DFT results

* Ir2Rh [Immm], (001) surface, 8.1 Å film: DFT (LDA) (remark: doubtful: it includes the strain energy of another functional's geometry) surface energy 4.0 J/m²
* (101) In4 Pd1 Y5 surface [P4/mmm], film thickness 13.8 Å: optB88-vdW (remark: doubtful: it includes the strain energy of another functional's geometry) surface energy 1.3 J/m²
* Ti4NiGe3 [I4/mcm], (101) surface, 11.0 Å film: DFT-HSE06 (remark: doubtful: it includes the strain energy of another functional's geometry) surface energy 1.8 J/m²
* CaAl2Si2-type BaMg2As2 [P-3m1], (11-20) surface, 8.9 Å film: DFT-HSE06 surface energy 0.7 J/m²